First-principles data

DFT (r2SCAN) gives cubic TbCs3F6 [Fm-3m] a largest on-site spin moment of 5.863 μB.